Simulation summary

According to DD-PBE0, an interstitial O$_{2}$ in amorphous InGaZnO_x (In:Ga:Zn = 3:2:1) (site next to a void, relaxing at q = 0 to triplet O$_{2}$ with no O–metal bonds, Fermi level at the CBM, referenced to gas-phase O$_{2}$) (remark: a learned potential made the glass; not checked against measurements, and a related check on crystals missed; without dispersion; one site in one model) has a formation energy at charge 0 of 1.35 eV, a formation energy at charge -1 of 0.39 eV and a formation energy at charge -2 of 0.10 eV.

At the DD-PBE0 level, amorphous gallium zinc oxide (Ga:Zn = 2:1 in atomic ratio) with interstitial fluorine (site of a threefold-coordinated fluoride anion at charge -1, F bound to Zn at 1.98 Å and Ga at 2.21 and 2.24 Å, E$_{F}$ at the bottom of the conduction band, with respect to ½F$_{2}$) (remark: a learned potential made the glass; not checked against measurements; one site in one model; includes a lasting rearrangement of the glass) shows a formation energy at charge -1 of -4.09 eV.

According to HSE06 hybrid DFT, an O vacancy near the interface of amorphous HfO2 on amorphous InGaZnO4 (5.1 Å into the amorphous InGaZnO4 from interface 1, at a site bonded to 2 Ga + 1 In + 1 Zn, Fermi level at the VBM of amorphous InGaZnO4, against O2 molecules) (remark: one site in one model; not checked against measurements) has a formation energy of the defect with charge q = +1 of 1.87 eV and a formation energy of the defect with charge q = 0 of 4.09 eV.

At the HSE06 (relaxed in HSE06) level, fluorine incorporated in place of oxygen in an amorphous In-Zn-O network (In-to-Zn ratio of 1 to 1) (fourfold oxygen site, bonds before substitution 1.97, 1.98 and 2.02 Å to Zn and 2.21 Å to In, ε$_{F}$ at the CBM, ½F$_{2}$ and ½O$_{2}$ as references) (remark: a learned potential made the glass; not checked against measurements; one site in one model) shows a formation energy at charge +1 of -1.55 eV.

According to optB88-vdW//rev-vdW-DF2, B2 adsorbed on Si-terminated IrSi(011) (axes b < a < c) (remark: the same calculation in rev-vdW-DF2 missed its lab check) has an energy of formation from BH$_{3}$(g) and H$_{2}$(g) of -0.92 eV.

At the DD-PBE0 level, an interstitial N2 molecule in amorphous In-Ga-Zn oxide (In:Ga:Zn = 2:3:1) (at a site beside a void where it rests at charge 0 as an N2 molecule, with N bonded to no metal, and N bonded to no metal, Fermi level at the conduction band minimum, against N2 gas) (remark: a learned potential made the glass; not checked against measurements; without dispersion; one site in one model) shows a formation energy at charge 0 of 0.20 eV.

According to DD-PBE0, interstitial O in amorphous In-Ga-Zn oxide (In:Ga:Zn = 3:1:1) (at a site where it rests at charge 0 as a peroxide ion, with O bonded to In at 2.23 Å, In at 2.26 Å, and O bonded to In at 2.08 Å, Ga at 2.14 Å, Fermi level at the conduction band minimum, against ½O2) (remark: a learned potential made the glass; not checked against measurements, and a related check on crystals missed; a single hole may be bound too weakly; one site in one model) has a formation energy at charge -1 of 0.49 eV.

At the rev-vdW-DF2 level, atomic Si adsorbed on Co/Si-terminated CoSi(100) precovered with 7.7 O per nm² (supercell area of 1.17 nm²) (remark: this method missed its lab check on clean surfaces; the layer rearranges into a lower form than its reference; the layer has a lower arrangement that the search missed) shows an energy of formation from SiH$_{4}$(g) and H$_{2}$(g) of -0.22 eV and a change in E$_{ads}$ with respect to the pristine surface (positive = less strongly bound) of 0.08 eV.

According to rev-vdW-DF2, Ir(acac)2 on Ir(111) (acac: acetylacetonate) (remark: this method missed its lab check) has a reaction energy to form it from solid iridium and gaseous CH$_{4}$, H$_{2}$O and H$_{2}$ of 9.86 eV.

According to rev-vdW-DF2, CI on the (0001) surface of ruthenium (remark: this method missed its lab check) has an E$_{f}$ [CH$_{4}$(g)/HI(g)/H$_{2}$(g) reference] of 0.44 eV.

According to r2SCAN meta-GGA, interstitial hydrogen near the 4H-SiC(1$\bar{1}$00)/SiO$_{2}$ interface (0.9 Å into the amorphous SiO2 from interface 1, bonded to 1 O at charge +1, bonded to 1 O at charge -1, Fermi level at the VBM of 4H-SiC, against H2 molecules) (remark: one site in one model; the H stays a proton, with its electrons on the stack's own atoms; not checked against measurements) has a formation energy of the defect with charge q = 0 of 0.26 eV and a formation energy of the defect with charge q = -1 of 1.53 eV.

At the optB88-vdW//rev-vdW-DF2 level, CH3N(CH2)CH2 adsorbed on Al-terminated RuAl(100) (remark: the same calculation in rev-vdW-DF2 missed its lab check) shows an E$_{f}$ [CH$_{4}$(g)/NH$_{3}$(g)/H$_{2}$(g) reference] of 1.94 eV.